DFT results

When the initial uptake of bis(tert-butylimido)bis(dimethylamido)molybdenum after the inhibitor aniline (100 Pa; a full layer wherever it stays) on bare W(110) versus amorphous Si3N4 with surface densities of 4.3 nm⁻² NH2 and 4.3 nm⁻² NH (under 10 Pa of precursor) is calculated with transition-state theory on rev-vdW-DF2//r²SCAN+rVV10 (no better than guessing on published processes) (remark: this method missed its lab check on sticking probabilities; first steps on ideal surfaces, not a film's selectivity; one patch of a glass that a learned potential made; the slab has a lower form; this approach missed its lab check on selectivity; uptake on W(110) is rough), the decadic logarithm of the uptake rate ratio r(W(110))/r(Si3N4) at 150 °C is 4.0, the decadic logarithm of the uptake rate ratio r(W(110))/r(Si3N4) at 250 °C is 3.0 and the decadic logarithm of the uptake rate ratio r(W(110))/r(Si3N4) at 350 °C is 2.3.